Simulation summary

Within r2SCAN, the Mo/Cl/Mo sandwich with bcc (001) leads and an Cl coverage of 6.7 atoms/nm² (lower layer first, close-packed rows parallel) (remark: an idealized interface; a lower electronic state may exist) is found to have an average Bader charge per Cl atom in the interlayer of -0.73 e and a nearest-neighbour Cl–Mo spacing (minimum) of 2.39 angstrom.
Within r2SCAN, a layer of chlorine (7.1 atoms/nm²) sandwiched between two (110) surfaces of C11b-type WSi2 (lower layer first, close-packed rows parallel) (remark: an idealized interface) is found to have an average Bader charge per Cl atom in the interlayer of -0.68 e, a nearest-neighbour Cl–Si spacing (minimum) of 2.31 angstrom and a nearest-neighbour Cl–W spacing (minimum) of 2.52 angstrom.
the Ir2Si-terminated MnP-type IrSi(101) / 7.3 Cl atoms per nm² / Ir2Si-terminated MnP-type IrSi(101) junction (from the lower lead upward, close-packed rows aligned, the leads mutually twinned) was studied in r2SCAN (remark: an idealized interface), where its average Bader charge per Cl atom in the interlayer equals -0.46 e, its nearest-neighbour Cl–Si spacing (minimum) equals 3.51 angstrom and its nearest-neighbour Cl–Ir spacing (minimum) equals 2.37 angstrom.
Within r2SCAN, 7.5 Cl atoms per nm² between two MnP-type PtSi(010) crystals (lower layer first, close-packed rows parallel) (remark: an idealized interface; a lower structure may exist) is found to have an average Bader charge per Cl atom in the interlayer of -0.76 e, a nearest-neighbour Cl–Si spacing (minimum) of 2.07 angstrom and a nearest-neighbour Cl–Pt spacing (minimum) of 3.08 angstrom.